{"compound": "a-In-Zn-O (cation ratio In:Zn = 2:1)", "system": "O atom (bonded to 4 In and 1 Zn; 2.33 Å from the defect) at an O vacancy holding one H (charge -1; as H on metal; the missing O was bonded to 3 In; nearest metals In at 1.7 Å, In at 2.3 Å, In at 2.5 Å, In at 3.0 Å and In at 3.0 Å)", "method": "r2SCAN", "remark": "such values missed their lab check; a learned potential made the glass; the structure isn't a minimum in HSE06; it may ionize in a larger cell; metals trap two of the electrons, and in HSE06 such forms are almost never as stable as charge +1", "C_Q(¹⁷O) [MHz]": -2.01, "quadrupolar asymmetry": 0.60}
{"compound": "amorphous In-Ga oxide (In:Ga = 1:1)", "system": "O atom (bonded to 2 In and 1 Ga at 1.86 to 2.16 Å), defect-free, quenched sample 8", "method": "r2SCAN", "remark": "such values missed their lab check; a learned potential made the glass", "C_Q(¹⁷O) [MHz]": 4.54, "quadrupolar asymmetry": 0.47}